We ran r²SCAN on an O atom (bonded to 2 In and 1 Ga; 3.83 Å from the defect) at an O vacancy holding one H (charge +1; as H on metal; the missing O was bonded to 4 In; nearest metals In at 2.2 Å, In at 2.3 Å, In at 2.5 Å, In at 2.5 Å and Ga at 3.5 Å) in amorphous InGaZnO4 of low density (5.53 g/cm³) (remark: such values missed their lab check; a learned potential made the glass) and found that its C_Q (e²qQ/h) of ¹⁷O is 6.90 MHz and its quadrupolar asymmetry parameter η_Q is 0.16.